tetragonal scandium iridium silicide ScIrSi3 (I4mm, #107) was studied in DFT-PBE, where its density of states within about 0.2 eV of the Fermi energy equals 0.307 states/eV per atom.